TlInAl2Po4 in I422, tetragonal | DFT (PBEsol) | shear modulus (VRH average): 16.26 GPa | Hill-averaged Young's modulus: 40.71 GPa | highest Γ-point phonon frequency of the simulation cell: 291.8 cm-1 | Hill-averaged Poisson ratio: 0.252 | isotropic aggregate VP: 2.465 km s⁻¹ | transverse elastic wave velocity in the polycrystal: 1.420 km s⁻¹
V2FeGa in Ama2, orthorhombic, (110) face, 9.3 Å thick film | hybrid DFT (HSE06) | density of states within about 0.2 eV of the Fermi energy: 0.510 states/eV per atom
CoCu6Al in P4/mmm, tetragonal, neutral missing Co atom (v_Co), relative to the pure elements, supercell of 32 atoms | PET-OMat-S (machine-learned potential) | defect formation energy: 0.61 eV
Pb3Sn2Se2Te3 in C2/m, monoclinic, (100) face, 6.4 Å thick film | hybrid DFT (HSE06) | calculated band gap: 0.50 eV
Ti3Ni2AgAl15 in Cm, monoclinic | EAM (force field) (remark: doubtful: it relaxed to a cell whose proportions differ from the given one's by over 8%) | transverse elastic wave velocity in the polycrystal: 2.731 km s⁻¹ | Debye temperature from elastic constants: 358.9 K
ZrNi5B2 in Immm, orthorhombic | PET-OMat-S (machine-learned potential) | lowest optical-branch frequency at the BZ center (negative for an imaginary mode): 111.2 cm-1
Y3Zn2Ga in P-3m1, trigonal, (11-20) face, 10.0 Å thick film | SOGGA | work function φ: 3.54 eV
3R-niobium disulfide | rev-vdW-DF2 | density of states within about 0.4 eV of the Fermi energy: 0.723 states/eV per atom
Pd5Au2Zn2 in C2/m, (010) surface, 6.0 Å film | DFT (PBEsol) | specific surface energy: 1.66 J/m²
Nb4N5 in I4/m, tetragonal, S-for-N substitution (S_N) (4-fold site), substituted fraction x = 1/20 | hybrid DFT (HSE06) | substitution energy: 1.90 eV
Ba2SrCa in P4mm, tetragonal, (110) face, 10.1 Å thick film | DFT (PBEsol) | work function φ: 2.52 eV
HfTaMn2 in P4/mmm, tetragonal, (110) face, 6.5 Å thick film | DFT (LDA) | calculated band gap: 0.00 eV
Ta2Ni3 in P4/nmm, tetragonal, (110) face, 8.9 Å thick film | DFT (r2SCAN) | ⟨dNN⟩: 2.484 Å | slab thickness d between the centres of the outermost atoms: 6.660 Å | shortest interatomic distance: 2.458 Å
Hf2Nb3TiC6 in C2/m, monoclinic, (110) face, 9.0 Å thick film | hybrid DFT (HSE06) | density of states within about 0.2 eV of the Fermi energy: 0.204 states/eV per atom
Ac2SiBr2, neutral Si antisite on the Br site (Si_Br) in a sheet, relative to the pure elements, supercell of 35 atoms | PET-OMat-S (machine-learned potential) | defect formation energy: 3.10 eV
SbGaTe3 in P21/m, sheet, 1 layer | SCAN+rVV10 | calculated direct gap Eg,dir: 0.569 eV
ScAg8Zn2, thin (110)-oriented layer, thickness ≈ 8 Å, indices referred to the ordered cell, Cu substituted for the outermost Ag | rev-vdW-DF2 | work function φ: 4.64 eV
InGa5S6 in P3m1, trigonal, Cd-for-In substitution (Cd_In), substituted fraction x = 1/4 | r²SCAN+D3(BJ)-ATM | substitution energy: 1.43 eV
Ti3Nb2Al2C3 in R3m, rhombohedral, neutral missing C atom (v_C) (site 1 of 3), 40 atoms/cell | mTASK | density of states within about 0.4 eV of the Fermi energy: 0.344 states/eV per atom
Pb7S3SeTe3 in Cm, monoclinic, neutral Pb antisite on the S site (Pb_S) (site 3 of 3), 42 atoms/cell | DFT (PBEsol) (remark: doubtful: the moment doesn't fit the electron count, so bands are partly filled on this k-mesh) | total magnetic moment per cell: 0.882 μ_B | maximum atom-resolved spin moment: 0.162 μ_B
Ti3Ta2NbRu6 in P-3m1, trigonal | hybrid DFT (HSE06) | density of states within about 0.4 eV of the Fermi energy: 0.746 states/eV per atom
Nb5Pd2 in I4/mmm, tetragonal | HSEsol | density of states within about 0.4 eV of the Fermi energy: 0.705 states/eV per atom
Ta3WMo2 in P4/mmm, tetragonal | SevenNet-0 (machine-learned potential) (remark: without LO-TO splitting) | highest phonon wavenumber at q = 0 (without LO–TO splitting): 157 cm-1
Zr3S2Se4, neutral missing Se atom (v_Se) (site 2 of 2) in a sheet, 27 atoms/cell | HISS | ionization energy: 5.03 eV